{"compound": "SiI3_ads on molybdenum (111)", "method": "rev-vdW-DF2", "remark": "some starts fell apart, so it may be short-lived", "nearest-neighbour I_ads–Mo_surf distance [Å]": 2.83, "nearest-neighbour Si_ads–Mo_surf distance [Å]": 2.36, "longest I-Si bond length in the adsorbate [Å]": 2.73}
{"compound": "SiF2I2 adsorbate on Mo5Si3(110), Si-terminated", "method": "rev-vdW-DF2", "nearest-neighbour I_ads–Mo_surf distance [Å]": 2.85, "longest F-Si bond length in the adsorbate [Å]": 1.60, "longest Si-I bond length in the adsorbate [Å]": 2.60}